DFT results

Task: estimate the r2SCAN result for cubic indium(III) phosphide (space group F-43m, no. 216) (+2% biaxial strain parallel to (110)).
Answer: lowest optical phonon at the zone centre (negative if imaginary) 280.4 cm⁻¹

Task: estimate the GW (G₀W₀@HSE06) result for Zn2SnGeP4 (space group I-4).
Answer: calculated smallest direct gap 2.194 eV

Q: What does HSE06 give for Rh2NbW5 (space group P-4m2, no. 115) (remark: doubtful: it includes the strain energy of another functional's geometry)?
A: The formation energy is 0.0 eV per atom.

Task: estimate the LDA result for RuOsSrO6 (space group P312, no. 149).
Answer: formation energy -1.8 eV per atom